Within r2SCAN meta-GGA, interstitial C next to interstitial O in 4H-SiC [P63mc] (4H polytype, charge 0, on the C site with 4 Si at 1.88 to 1.90 Å, atom: Si with 1 O at 1.66 Å and 3 C at 1.84 to 1.86 Å, 1.7 Å from the defect) is found to have a net Bader charge on Si in the ground state of 2.84 e and a Δq_Bader(Si) relative to the pristine bulk of 0.11 e.
Sb substitutional at the Sn site of freestanding single-layer 1T-SnS2 was studied in HSE06 hybrid DFT (remark: not checked against measurements), where its neutral defect formation energy (solid antimony and α-tin references) equals 1.28 eV.
a slab model of the monoclinic HfO2 (-111) surface (P21/c, free-standing, 5 cation layers) (with 4 H2O taken up on each face per 44 Å² cell) was studied in LDA on r2SCAN+rVV10 geometries (remark: not checked against measurements; some molecules are loosely bound and turn easily; sensitive to the arrangement of H), where its magnitude of the vacuum-level step across the film equals 0.06 eV.
perovskite SrHfO3 with 4 Sr replaced by Ba in a supercell of 8 formula units (one quasi-random cell, stress-free, space group Pmm2, pseudocubic axes a ≤ b ≤ c) was studied in DFT-LDA (remark: the same calculation in PBEsol on the r2SCAN+rVV10 structure missed its lab check), where its a-axis high-frequency permittivity ε_∞ equals 4.59, its clamped-ion permittivity along the b axis equals 4.59 and its optical dielectric constant along the c axis equals 4.67.
Within r2SCAN+rVV10, α-PbO2-type TiO2 with 1 S for O in 8 formula units (stress-free, space group P1) (remark: not checked against measurements; functionals give different forms of the α-PbO2-type cell; the α-PbO2-type cell's phonons weren't tested) is found to have a mean distance between titanium and its coordinating neighbours of 1.929 Å and an effective co-ordination number of titanium of 4.9.
Within HSE06 on r2SCAN geometries, a Ga atom (bonded to 4 O; 3.74 Å from the defect) at an O vacancy holding one H (charge +1; as H on metal; the missing O was bonded to 1 In, 1 Ga and 1 Zn; nearest metals Ga at 1.7 Å, Zn at 2.0 Å, In at 2.3 Å, Ga at 2.8 Å and Ga at 3.3 Å) in underdense amorphous InGaZnO4 of density 5.53 g/cm³ (remark: such values missed their lab check; a learned potential made the glass; includes a lasting rearrangement of the glass) is found to have a C_Q(⁷¹Ga) of 19.1 MHz.
Within optB88-vdW//rev-vdW-DF2, CH2CH2CH2C(ads) on Ir(111) (remark: the same calculation in rev-vdW-DF2 missed its lab check) is found to have a formation energy referenced to gas-phase CH4 and H2 of 2.26 eV.
Within GGA-PBEsol, randomly located titanium vacancy defects (V_Ti) in pentatitanium trisilicide [P6_3/mcm, #193] (6.2 per 100 lattice sites, or 10% of the Ti sites) is found to have a typical nearest-neighbor distance d(Si–Si) of 2.91 Å, a typical nearest-neighbor distance from Si to Ti of 2.53 Å and a typical nearest-neighbor distance d(Ti–Ti) of 3.01 Å.
Within r2SCAN meta-GGA, F bound to a monovacancy in aluminum [Fm-3m, #225] (F next to 3 Al) is found to have a F Bader charge of -1.04 e and a F Bader volume of 11.8 Å3.
the gas-phase reaction BMe2(OCH2CF3) → BMe2 + OCH2CF3 was studied in ωB97M-V//PBE0-D3(BJ) (remark: not checked against measurements), where its bond-breaking enthalpy at 298 K equals 578.1 kJ mol⁻¹, its Gibbs free energy of reaction at 298 K and 1 bar equals 520 kJ mol⁻¹, its Gibbs free energy of reaction at 500 K and 1 bar equals 478 kJ mol⁻¹ and its Gibbs free energy of reaction at 700 K and 1 bar equals 436 kJ mol⁻¹.
Within r2SCAN-D4/SMD//B3LYP-D4, HF-induced splitting of NbO(OH)2-ONbO(OH)2 (Nb2O5 model cluster) at its Nb–O bond under aqueous conditions (3 further explicit waters, etchant at 1 mol/L, a path on which the metal first binds the new group) (remark: this method missed its lab check; the change with temperature is unreliable; a lower path may exist; the metal has fewer neighbors than in many solids, so may react far more easily than its film; the metal may hold too few waters; ωB97M-V's barriers on metals are below measured ones; forms with a further bridge, which can be much lower, were left out) is found to have a common logarithm of the transition-state theory (TST) rate per bond per second in 1 molar etchant at 80 °C of 2.7.
a rutile-based superlattice of TiO2 and GeO2 layered parallel to the (001) plane (2 and 2 cation planes in turn, stress-free, space group P-421m, the ideal rutile cell's axes a ≤ b) was studied in PBEsol on r2SCAN+rVV10 geometries (remark: not checked against measurements), where its mean Z*_aa(O) equals -2.63 e, its average O Born charge Z* parallel to b equals -2.63 e and its mean Born effective charge Z*_cc of O equals -2.96 e.
Au_6 cluster on α-cristobalite SiO2(101) with 4.9 single silanols per nm² (lowest form found, unreacted with the surface) was studied in GGA-PBEsol (remark: the same calculation in r2SCAN+rVV10 missed its lab check), where its island binding energy per atom with respect to well-separated adatoms (> 0 if bound) equals 1.93 eV, its E_detach (one atom to an isolated adatom) equals 3.07 eV, its formation energy per atom with respect to bulk metal equals 1.35 eV, its binding energy per atom relative to free atoms (positive = bound) equals 2.38 eV, its E_frag (4 + 2 atoms, fragments adsorbed) equals 1.93 eV and its E_frag (3 + 3 atoms, fragments adsorbed) equals 3.53 eV.
the reaction Ru(acac)2(CO)2* → Ru(acac)2(CO)* + CO* on Al-terminated RuAl(100) (acac: acetylacetonate) was studied in r2SCAN+rVV10//rev-vdW-DF2 (remark: the same calculation in rev-vdW-DF2 missed its lab check; the barrier may be far too high, as the path may not begin at the reactant's lowest pose), where its energy barrier for the surface reaction from the adsorbed initial state equals 1.90 eV and its transition-state energy relative to the gas-phase reactant equals -2.00 eV.
Within HSE06 hybrid DFT, a Ga vacancy with added H near the interface of amorphous Al2O3 on amorphous InGaZnO4 (2.2 Å into the amorphous InGaZnO4 from interface 1) (remark: one site in one model; includes a wider rearrangement of the stack; the passivant doesn't stay bonded at the defect; not checked against measurements) is found to have an energy released on binding a free H atom, with the defect in charge state 0 both before and after of 4.42 eV.
Within harmonic transition-state theory on rev-vdW-DF2, the splitting of surface-bound Ir(C2H4) into one iridium adatom and adsorbed C2H4 on the silicon-terminated (011) face of IrSi (unit-cell edges b < a < c) (remark: this method missed its lab check on barriers) is found to have a base-10 logarithm of the forward reaction rate constant in s⁻¹ at 200 °C of -0.9, a base-10 logarithm of the forward reaction rate constant in s⁻¹ at 300 °C of 1.5, a base-10 logarithm of the forward reaction rate constant in s⁻¹ at 400 °C of 3.3 and a log10 of the reverse reaction rate per site in s⁻¹ at unit coverages and 300 °C of 7.9.
a 4-atom Cu cluster on bare Si0.5Ge0.5(100), with buckled dimers (p(2×2)) (lowest form found, unreacted with the surface) was studied in rev-vdW-DF2 (remark: the same calculation in r2SCAN+rVV10 missed its lab check), where its island binding energy per atom with respect to well-separated adatoms (> 0 if bound) equals 0.57 eV, its formation energy per atom with respect to bulk metal equals 0.57 eV, its binding energy per atom relative to free atoms (positive = bound) equals 3.03 eV and its E_frag (2 + 2 atoms, fragments adsorbed) equals 0.54 eV.
the gas-phase dissociative electron attachment e⁻ + SiH3(CH2Ph) → SiH2(CH2Ph)⁻ + H was studied in PBE0-D3(BJ)//ωB97X-D3(BJ) (remark: not checked against measurements), where its reaction threshold energy from thermochemistry at 0 K equals 2.31 eV.
Within r2SCAN meta-GGA, antipolar orthorhombic (Pbca) ZrO2 with uncompensated vacancies on 6.25% of the O sites (stress-free, Zr32O60 cell) (remark: not checked against measurements) is found to have a relative energy (polar Pca2_1 phase = 0) of -15.3 meV per formula unit.
Within ωB97M-V without VV10//ωB97X-D3(BJ), gaseous GeOCl2 (name: dichlorooxogermanium) is found to have a permanent electric dipole moment of 2.86 D.
Within r2SCAN meta-GGA, non-polar orthorhombic (Pbcn) HfO2 with N on 3.12% of the anion sites and compensating vacancies on 1.56% of the O sites (stress-free, Hf32O61N2 cell) (remark: not checked against measurements) is found to have a relative energy (polar Pca2_1 phase = 0) of 50.8 meV per formula unit.
A free-standing 1.21 nm thick (110) film of NiAl [Pm-3m] (6 atomic layers, with 8.6 F atoms/nm² adsorbed in an ordered layer on the top face) was studied in r2SCAN meta-GGA (remark: not checked against measurements), where its fluorine adsorption energy ΔE_ads per adatom (referenced to ½ F2, negative if favorable, without zero-point correction) equals -3.84 eV.
the Si-N cleavage reaction in silicon nitride wet etching by aqueous H2F3⁻ (model cluster SiF3-N(SiH3)2) (3 further explicit waters, etchant at 1 mol/L, associative path) was studied in ωB97M-V/C-PCM//B3LYP-D4 (remark: this method missed its lab check; the change with temperature is unreliable; ωB97M-V's Si-N barriers are far below those from measured etch rates), where its common logarithm of the transition-state theory (TST) rate per bond per second in 1 molar etchant at 80 °C equals 6.3.
gaseous Mo(OSiH2OSiH2Cl)Cl4 was studied in ωB97M-V//ωB97X-D3(BJ), where its spin multiplicity M of the ground electronic state equals 2.
One H2O molecule in organosilicate glass (SiCOH) in porous form (methyl:Si = 2:3, cell formula Si27C18O45H54) was studied in transition-state theory on r2SCAN on r2SCAN+rVV10 geometries (remark: the same calculation in r2SCAN+rVV10 missed its lab check on average over such films; the glass is a bond-switching model; uncertain by an order of magnitude or more; a real film may be far more permeable; in some cells one of the path's saddles is unconfirmed, so the barrier may be too low, or a lower path may be missing), where its log10 of the permeation coefficient in mol/(m·s·Pa) (low-pressure limit, 200 °C, median of 5 cells) equals -12.7 and its log10 of the permeation coefficient in mol/(m·s·Pa) (low-pressure limit, 400 °C, median of 5 cells) equals -12.8.
Within RPBE-D3//r2SCAN+rVV10, dicobalt hexacarbonyl tert-butylacetylene adsorbed on bare α-Al2O3(0001) (coverage 0.73 per nm², intact) (remark: not checked against measurements; a bond of the surface opens) is found to have an energy of adsorption, negative when adsorption is favorable of -1.59 eV.
Within scalar-relativistic r2SCAN, the N + Mo system (two neutral atoms in free space) (lowest electronic state found, head-on collision, by centre-of-mass energy) (remark: not checked against measurements) is found to have a distance of closest approach r_0 at E = 1 eV of 1.278 Å, a distance of closest approach r_0 at E = 3 eV of 1.240 Å, a distance of closest approach r_0 at E = 10 eV of 1.148 Å, a distance of closest approach r_0 at E = 30 eV of 1.008 Å, a distance of closest approach r_0 at E = 100 eV of 0.817 Å and a distance of closest approach r_0 at E = 300 eV of 0.627 Å.
Cd-for-B substitution in a suspended h-BN monolayer was studied in rev-vdW-DF2 (remark: the conduction band edge is a weakly bound state; such values missed their lab check), where its E_c − ε(+/0) equals 4.71 eV and its E_c − ε(0/−) equals 2.69 eV.
Within r2SCAN+rVV10, brookite TiO2 with 1 substitutional Ba_Ti and 1 V_O in 8 formula units (lowest arrangement found, stress-free, space group P1) (remark: not checked against measurements; the brookite cell is probably only metastable; the brookite cell is partly reconstructed; the brookite cell's phonons weren't tested) is found to have a lattice constant along the shortest axis of 5.312 Å, a middle lattice parameter of 5.527 Å, a longest unit-cell edge of 9.646 Å, a formula-unit volume of 35.31 Å3 and a maximum displacement d_max from ideal sites of 1.01 Å.
Within r2SCAN on r2SCAN+rVV10 geometries, the reaction Si-O + H2O → Si-OH + H-O of one molecule with one Si-O bond in borosilicate glass with a 4:15 molar ratio of boron to silicon (model composition Si30B8O72) (at one 1.63 Å bond picked as typical, with the attacked Si bonded to 4 O, and the leaving O to 2 Si at an angle of 124° to the bond) (remark: not checked against measurements; the glass is a bond-switching model) is found to have an initial-state energy (molecule next to the bond) referenced to the free gas and the bare glass of -0.44 eV.
Within HSE06 on r2SCAN+rVV10 geometries, the tetragonal P42/nmc phase of HfO2 with Al (6.25% of cation sites) and Ce (3.12% of cation sites), charge-balanced by vacancies on 1.56% of the O sublattice (stress-free, one quasi-random Hf29Al2CeO63 cell) (remark: not checked against measurements; the tetragonal cell is distorted, and is tetragonal only on average) is found to have a computed bandgap energy (counting any defect levels) of 4.0 eV.
AuBr2⁻ formation by electron attachment to gas-phase AuBr3 with loss of a neutral bromine atom was studied in ωB97M-V//ωB97X-D3(BJ) (remark: not checked against measurements), where its reaction threshold energy from thermochemistry at 0 K equals -3.59 eV.